r²SCAN run on monoclinic PdHf (P2₁/m) finished: mean atomic volume = 18.5 Å^3/atom
r²SCAN run on orthorhombic In₄AgZn₃Zr₄ (Imm2) finished: computed band gap = 0.00 eV